Relaxed structures from a DFT study of atomic H adsorbed on Si-terminated Mo3Si(110) precovered with 14.8 O per nm²

They can include metastable forms and reference structures, such as a clean host or a free molecule. Learned potentials proposed many of the starting structures, and made any amorphous part.

A slab (HMo48O20Si24), relaxed in rev-vdW-DF2 with the first 32 atoms held:
93
Lattice="11.9807 0 0 -3.9936 11.2955 0 0 0 22.5" pbc="T T F"
Si 5.99 0 6
Si 9.984 1.412 6
Si 1.997 2.824 6
Si 5.99 4.236 6
Si -1.997 5.648 6
Si 1.997 7.06 6
Si 5.99 8.472 6
Si -1.997 9.884 6
Mo 0.499 0.706 6.865
Mo 3.494 0.706 6.865
Mo -0.499 3.53 6.865
Mo 8.486 3.53 6.865
Mo 4.493 6.354 6.865
Mo 7.488 6.354 6.865
Mo 0.499 9.178 6.865
Mo 3.494 9.178 6.865
Mo 7.987 0.706 7.729
Mo 5.99 2.118 7.729
Mo 3.994 3.53 7.729
Mo 1.997 4.942 7.729
Mo 0 6.354 7.729
Mo -1.997 7.766 7.729
Mo 7.987 9.178 7.729
Mo 5.99 10.589 7.729
Mo 1.498 2.118 8.594
Mo 10.483 2.118 8.594
Mo 6.489 4.942 8.594
Mo 9.485 4.942 8.594
Mo 2.496 7.766 8.594
Mo 5.491 7.766 8.594
Mo -1.498 10.589 8.594
Mo 1.498 10.589 8.594
Si -0.007 0.028 9.448
Si 3.976 1.452 9.415
Si 0.045 4.204 9.443
Si 4.007 5.645 9.444
Si 7.935 2.836 9.46
Si 7.982 7.053 9.475
Si 0.005 8.447 9.464
Si 3.989 9.89 9.502
Mo 6.528 0.728 10.284
Mo 1.437 6.325 10.28
Mo -1.481 6.359 10.305
Mo 9.447 0.679 10.372
Mo 5.445 3.505 10.383
Mo 2.536 3.593 10.386
Mo -2.526 9.082 10.361
Mo 6.539 9.264 10.429
Mo 9.957 3.53 11.024
Mo 3.962 7.753 11.05
Mo 0.044 10.59 10.999
Mo 1.981 0.65 11.086
Mo 6.013 6.404 11.104
Mo -0.012 2.197 11.339
Mo 7.994 4.91 11.331
Mo 1.965 9.142 11.335
Mo 4.49 1.872 12.036
Mo 7.444 2 12.114
Mo 0.44 4.999 12.05
Mo 3.486 5.237 12.118
Mo -0.563 7.7 12.071
Mo 7.69 10.748 12.078
Mo 4.396 10.602 12.181
Mo 8.525 7.847 12.303
Si 2.245 2.85 12.755
Si 5.755 4.316 12.799
O 6.492 7.145 13.017
O 3.684 7.192 13.017
O 11.245 1.205 13.138
O 8.714 5.896 13.117
O 1.213 8.062 13.071
Si 6.121 8.762 13.052
O 2.583 10.128 13.143
O -2.456 11.229 13.084
O 0.711 3.202 13.171
O 7.257 3.838 13.213
Si 10.02 4.877 13.245
Si -1.203 10.15 13.202
Si 9.911 2.188 13.258
Si 1.252 11.075 13.31
O 5.868 1.314 13.521
O 1.903 5.52 13.517
O -0.722 5.961 13.506
O -1.799 8.611 13.516
O 8.661 1.14 13.57
O 7.639 9.289 13.58
O 3.345 2.18 13.718
O 4.6 4.734 13.829
O 4.969 9.535 13.845
Si 2.272 7.105 13.883
O 9.98 3.543 14.262
O 0.018 10.552 14.298
H 2.387 7.398 15.318

A slab (HMo48O20Si24), relaxed in rev-vdW-DF2 with the first 32 atoms held:
93
Lattice="11.9807 0 0 -3.9936 11.2955 0 0 0 22.5" pbc="T T F"
Si 5.99 0 6
Si 9.984 1.412 6
Si 1.997 2.824 6
Si 5.99 4.236 6
Si -1.997 5.648 6
Si 1.997 7.06 6
Si 5.99 8.472 6
Si -1.997 9.884 6
Mo 0.499 0.706 6.865
Mo 3.494 0.706 6.865
Mo -0.499 3.53 6.865
Mo 8.486 3.53 6.865
Mo 4.493 6.354 6.865
Mo 7.488 6.354 6.865
Mo 0.499 9.178 6.865
Mo 3.494 9.178 6.865
Mo 7.987 0.706 7.729
Mo 5.99 2.118 7.729
Mo 3.994 3.53 7.729
Mo 1.997 4.942 7.729
Mo 0 6.354 7.729
Mo -1.997 7.766 7.729
Mo 7.987 9.178 7.729
Mo 5.99 10.589 7.729
Mo 1.498 2.118 8.594
Mo 10.483 2.118 8.594
Mo 6.489 4.942 8.594
Mo 9.485 4.942 8.594
Mo 2.496 7.766 8.594
Mo 5.491 7.766 8.594
Mo -1.498 10.589 8.594
Mo 1.498 10.589 8.594
Si 4.005 1.386 9.408
Si 7.951 2.832 9.364
Si 4.029 5.589 9.447
Si 11.934 0 9.467
Si 0.063 4.231 9.468
Si 7.973 7.041 9.502
Si -0.022 8.493 9.48
Si 3.968 9.935 9.482
Mo 9.444 0.69 10.316
Mo 2.53 3.537 10.301
Mo 1.525 6.303 10.317
Mo -1.415 6.435 10.347
Mo 6.485 9.224 10.329
Mo 6.488 0.745 10.412
Mo 5.498 3.447 10.368
Mo -2.582 9.109 10.501
Mo 10.045 3.602 10.945
Mo 4.015 7.752 10.996
Mo 1.888 0.691 11.054
Mo 1.965 9.15 11.142
Mo -0.009 10.606 11.096
Mo 8.064 4.932 11.261
Mo -0.041 2.138 11.386
Mo 5.891 6.235 11.358
Mo 7.901 2.246 11.924
Mo 4.203 1.995 11.973
Mo 3.464 4.9 12.096
Mo 0.609 5.041 12.126
Mo -0.354 7.854 12.116
Mo 4.437 10.637 12.14
Mo 7.323 10.678 12.116
Mo 8.777 8.207 12.683
Si 5.987 3.711 12.887
O 8.882 6.111 12.901
Si 6.005 0.455 12.975
O 6.717 7.418 13
O 4.379 0.076 13.06
O 11.145 1.266 13.119
O 7.604 3.968 13.109
Si 10.138 5.004 13.14
O 1.471 8.359 13.106
O 0.725 3.146 13.163
Si 2.798 7.353 13.203
Si 5.295 8.284 13.185
Si 1.981 2.078 13.313
O 5.231 5.12 13.264
Si -2.069 10.679 13.308
O 3.28 3.099 13.509
O 2.207 5.808 13.491
O -0.593 6.035 13.54
O -1.447 9.053 13.503
O 5.774 9.847 13.519
O 8.668 1.452 13.551
O 5.809 2.131 13.604
O 8.405 9.958 13.696
O 3.02 10.722 13.673
Si 10.087 2.053 14.156
O 10.092 3.72 14.202
O 4.072 7.773 14.224
O 1.973 0.749 14.331
H 10.334 1.594 15.531

A slab (Mo48O20Si24), relaxed in rev-vdW-DF2 with the first 32 atoms held:
92
Lattice="11.9807 0 0 -3.9936 11.2955 0 0 0 22.5" pbc="T T F"
Si 5.99 0 6
Si 9.984 1.412 6
Si 1.997 2.824 6
Si 5.99 4.236 6
Si -1.997 5.648 6
Si 1.997 7.06 6
Si 5.99 8.472 6
Si -1.997 9.884 6
Mo 0.499 0.706 6.865
Mo 3.494 0.706 6.865
Mo -0.499 3.53 6.865
Mo 8.486 3.53 6.865
Mo 4.493 6.354 6.865
Mo 7.488 6.354 6.865
Mo 0.499 9.178 6.865
Mo 3.494 9.178 6.865
Mo 7.987 0.706 7.729
Mo 5.99 2.118 7.729
Mo 3.994 3.53 7.729
Mo 1.997 4.942 7.729
Mo 0 6.354 7.729
Mo -1.997 7.766 7.729
Mo 7.987 9.178 7.729
Mo 5.99 10.589 7.729
Mo 1.498 2.118 8.594
Mo 10.483 2.118 8.594
Mo 6.489 4.942 8.594
Mo 9.485 4.942 8.594
Mo 2.496 7.766 8.594
Mo 5.491 7.766 8.594
Mo -1.498 10.589 8.594
Mo 1.498 10.589 8.594
Si -0.007 0.028 9.449
Si 3.976 1.452 9.416
Si 0.043 4.204 9.444
Si 7.935 2.838 9.462
Si 4.008 5.643 9.45
Si 7.982 7.051 9.474
Si 0.004 8.449 9.459
Si 3.99 9.896 9.493
Mo 6.528 0.732 10.282
Mo 1.436 6.323 10.277
Mo -1.484 6.359 10.305
Mo 9.447 0.679 10.372
Mo 5.444 3.506 10.386
Mo 2.532 3.587 10.386
Mo -2.53 9.079 10.359
Mo 6.538 9.265 10.43
Mo 9.955 3.527 11.026
Mo 3.97 7.763 11.046
Mo 0.046 10.589 10.998
Mo 1.98 0.649 11.086
Mo 6.024 6.407 11.105
Mo -0.012 2.194 11.345
Mo 7.994 4.909 11.335
Mo 1.978 9.141 11.325
Mo 4.488 1.866 12.038
Mo 0.442 4.993 12.044
Mo 7.441 1.999 12.115
Mo 3.473 5.247 12.125
Mo -0.559 7.697 12.074
Mo 7.691 10.746 12.079
Mo 4.392 10.605 12.18
Mo 8.517 7.843 12.301
Si 2.248 2.859 12.761
Si 5.752 4.314 12.798
O 6.495 7.143 13.018
O 3.686 7.166 12.97
O 1.245 8.019 12.984
O 11.243 1.201 13.14
O 8.716 5.894 13.122
Si 6.122 8.761 13.058
O 2.583 10.119 13.143
O -2.453 11.22 13.081
O 0.708 3.193 13.17
O 7.255 3.839 13.213
Si 10.023 4.877 13.248
Si -1.201 10.139 13.201
Si 9.91 2.186 13.262
Si 1.252 11.064 13.312
O 5.866 1.306 13.52
O 1.914 5.509 13.482
O -0.717 5.961 13.501
O -1.799 8.599 13.513
O 8.659 1.138 13.571
O 7.639 9.289 13.583
O 3.344 2.174 13.718
O 4.598 4.732 13.827
O 4.965 9.533 13.841
Si 2.288 7.128 13.988
O 9.981 3.542 14.263
O 0.018 10.536 14.297
